At the r2SCAN+rVV10 level, K₄Y₃UTe₈ (space group No. 166) shows a local magnetic moment on U of 2.80 μB. At the r2SCAN+rVV10 level, Na3YNp2Se6 (space group C2/m) shows a local magnetic moment on Np of 3.73 μB.